amorphous TiO2 with 4.1 OH per nm², reaction O-H* + Ru(EtCp)2 → O-Ru(EtCp)* + EtCpH (Ru(EtCp)2 = bis(ethylcyclopentadienyl)ruthenium) at a full inhibitor layer of acetic acid (bound by AcOH + OH* → C2H3O2* + H2O; 4.1 per nm²), less one molecule per cell,, 1.46 nm² cell; rev-vdW-DF2//r²SCAN+rVV10 (remark: not checked against measurements; one patch of a glass that a learned potential made; the separated products may be too high); net reaction energy with reactants and products at infinite separation: 1.72 eV
methylated amorphous SiO<sub>2</sub> with 2.8 Si-CH<sub>3</sub>/nm² and 1.4 OH/nm² (model of SiOCH), reaction O-H* + Mo(NtBu)2(NMe2)2 → O-Mo(NtBu)2(NMe2)* + HNMe2 (Mo(NtBu)2(NMe2)2 = bis(tert-butylimido)bis(dimethylamido)molybdenum), supercell area of 1.45 nm²; r²SCAN+rVV10 (remark: not checked against measurements; one patch of a glass that a learned potential made; the slab may have a lower form); reaction energy from the separated reactants to the adsorbed products: -1.80 eV; net reaction energy with reactants and products at infinite separation: -0.93 eV; by-product desorption energy: 0.86 eV
H/Si(001)-(2×1), reaction H* + H* → H2(g) (recombinative desorption) at neighbouring atoms of two dimers in one row (Si-H and C-H), surface supercell of 2.36 nm²; HSE06-D3(BJ)//r²SCAN+rVV10 (remark: not checked against measurements); energy of reaction to the separated products: 2.89 eV; reaction energy with products still adsorbed: 2.82 eV; product desorption energy: 0.08 eV
the reaction NH3* → NH2* + H* on Mo(110) precovered with 6.2 Br per nm², 1.12 nm² cell; RPBE//rev-vdW-DF2 (remark: not checked against measurements); reaction energy with each species adsorbed separately: -0.43 eV
reaction CHCHCCCH* → CHCCCH* + CH* on Si-terminated IrSi(011) (axes b < a < c); rev-vdW-DF2 (remark: not checked against measurements); reaction energy with each species adsorbed separately: 1.43 eV
surface step Ru(C<sub>2</sub>H<sub>5</sub>)* + H* → Ru* + C<sub>2</sub>H<sub>6</sub>* on the Ru(0001) surface; optB88-vdW//rev-vdW-DF2 (remark: this method puts whole depositions too far uphill); reaction energy with each species adsorbed separately: 0.26 eV
amorphous HfO<sub>2</sub> film surface with an areal OH density of 6.7/nm², reaction [C2H5S]* + HfCl4 → Cl* + [C2H5S]HfCl3 at a full inhibitor layer of ethanethiol (bound by EtSH + OH* → C2H5S* + H2O; 3.3 per nm²), less one molecule per cell,, supercell area of 1.19 nm²; optB88-vdW//r²SCAN+rVV10 (remark: not checked against measurements; in the adsorbed product the ligand only bridges to the surface; one patch of a glass that a learned potential made); reaction energy from the separated reactants to the adsorbed products: -1.46 eV
decomposition of adsorbed Al(C2H5)Cl2 to adsorbed AlCl2 and adsorbed C2H5 on Al/Ni-terminated NiAl(110); RPBE//rev-vdW-DF2 (remark: this method puts whole depositions too far uphill); reaction energy with each species adsorbed separately: 0.42 eV
Me-amd transfer from adsorbed Al(CH<sub>3</sub>CH(CH<sub>2</sub>)CH<sub>3</sub>)2(Me-amd) to the Al/Ir-terminated IrAl(110) surface (leaving adsorbed Al(CH<sub>3</sub>CH(CH<sub>2</sub>)CH<sub>3</sub>)2), Me-amd: N,N'-dimethylacetamidinate; RPBE//rev-vdW-DF2 (remark: this method puts whole depositions too far uphill); reaction energy with each species adsorbed separately: -0.20 eV
reaction Mo((CH3)3CN)* → Mo* + (CH3)3CN* on Si-terminated tetragonal MoSi2(112); optB88-vdW//rev-vdW-DF2 (remark: this method puts whole depositions too far uphill); reaction energy with each species adsorbed separately: 0.25 eV
dissociation of adsorbed OSiO into adsorbed SiO and an adsorbed O atom on Al-terminated γ-TiAl(110); rev-vdW-DF2 (remark: not checked against measurements); reaction energy with each species adsorbed separately: -0.40 eV
hydrogen-passivated (2×1) reconstruction of the silicon (001) surface, outside the reaction site, reaction B2H6(g) → BH3* + BH3(g) (dissociative adsorption; one BH3 stays on the Si atom) at the two atoms of one dimer (bare Si and bare Sb), surface supercell of 2.36 nm²; rev-vdW-DF2//r²SCAN+rVV10 (remark: not checked against measurements; other bonds change too; the surface rearranged as it relaxed); net reaction energy including product desorption, from separated reactants to separated products: 1.07 eV
the reaction Zn(C2H5)(hfac)* → Zn(C2H5)* + hfac* on Ir(111), hfac: hexafluoroacetylacetonate; optB88-vdW//rev-vdW-DF2 (remark: this method puts whole depositions too far uphill); reaction energy with each species adsorbed separately: 0.28 eV
amorphous Si<sub>3</sub>N<sub>4</sub>, surface groups: 4.3 NH<sub>2</sub>/nm² + 4.3 NH/nm², reaction [C6H4S]H* + RuO4 → [C6H4S]ORuO2(OH)* at a full inhibitor layer of benzenethiol (bound by PhSH + NH2* → C6H5S* + NH3; 3.4 per nm²), less one molecule per cell,, supercell area of 1.16 nm²; optB88-vdW//r²SCAN+rVV10 (remark: not checked against measurements; its edge-sharing tetrahedra may be unusually reactive; one patch of a glass that a learned potential made; the slab has a lower form); reaction energy from the separated reactants to the adsorbed products: -1.32 eV
amorphous Ta2O5 with 4.7 OH per nm², reaction Ru(chd)(CO)3 → Ru(chd)(CO)2* + CO (Ru(chd)(CO)3 = tricarbonyl(1,3-cyclohexadiene)ruthenium), 1.27 nm² cell; HSE06-D3(BJ)//r²SCAN+rVV10 (remark: not checked against measurements; one patch of a glass that a learned potential made; the slab has a lower form); reaction energy from the separated reactants to the adsorbed products: 0.02 eV; net reaction energy with reactants and products at infinite separation: 0.20 eV; by-product desorption energy: 0.17 eV
CH<sub>3</sub>C(N)NCH(CH)CH<sub>2</sub>(a) → CH<sub>3</sub>C(N)N(a) + CH<sub>2</sub>CHCH(a), CoAl(110), Al/Co termination; optB88-vdW//rev-vdW-DF2 (remark: not checked against measurements); reaction energy with each species adsorbed separately: -0.46 eV
surface step SiH<sub>3</sub>OC(CH<sub>3</sub>)(CHC(CH<sub>3</sub>)(O))* → SiH<sub>2</sub>OC(CH<sub>3</sub>)(CHC(CH<sub>3</sub>)(O))* + H* on the Pt(111) surface; rev-vdW-DF2 (remark: not checked against measurements; a lower, chelated state may have been missed); reaction energy with each species adsorbed separately: -1.91 eV
dissociation of adsorbed RhCl<sub>2</sub> into adsorbed RhCl and Cl on Rh(111); optB88-vdW//rev-vdW-DF2 (remark: this method puts whole depositions too far uphill); reaction energy with each species adsorbed separately: 0.18 eV
reaction Ta((CH3)3CN)(N(CH3)2)* → Ta(N(CH3)2)* + (CH3)3CN* on Si-terminated TaSi2(10-12); rev-vdW-DF2 (remark: this method puts whole depositions too far uphill); reaction energy with each species adsorbed separately: 0.42 eV
Ta(NH<sub>3</sub>)I<sub>3</sub>(ads) → Ta(NH<sub>2</sub>)I<sub>3</sub>(ads) + H(ads) on ε-TaN(10-11) (N termination); r²SCAN+rVV10//rev-vdW-DF2 (remark: this method puts whole depositions too far uphill); reaction energy with each species adsorbed separately: -1.25 eV
MoOCl* dissociation to MoCl* and O* on the Mo/N termination of β-Mo<sub>2</sub>N(001); RPBE//rev-vdW-DF2 (remark: this method puts whole depositions too far uphill); reaction energy with each species adsorbed separately: 1.16 eV
dissociation of adsorbed CCCH<sub>2</sub>O into adsorbed CH<sub>2</sub>CC and O on Cu(111); RPBE//rev-vdW-DF2 (remark: not checked against measurements); reaction energy with each species adsorbed separately: 0.28 eV
otherwise H-covered Si(001)-2×1, with one P atom just under the site, reaction Cl* + H* → HCl(g) (recombinative desorption) at the two atoms of one dimer (Si-Cl and Si-H), 2.36 nm² cell; RPBE//r²SCAN+rVV10 (remark: not checked against measurements); energy of reaction to the separated products: 1.58 eV; reaction energy with products still adsorbed: 1.60 eV; product desorption energy: -0.02 eV
amorphous Al2O3 with 7.2 OH per nm², reaction O-H* + MoCl5 → O-MoCl4* + HCl at a full inhibitor layer of acetylacetone (enol) (bound by Hacac + OH* → C5H7O2* + H2O; 3.6 per nm²), 1.11 nm² cell; r²SCAN+rVV10 (remark: not checked against measurements; a surface atom is drawn up, over an unknown barrier; one patch of a glass that a learned potential made; the slab has a lower form); reaction energy from the separated reactants to the adsorbed products: -0.40 eV; net reaction energy with reactants and products at infinite separation: -0.13 eV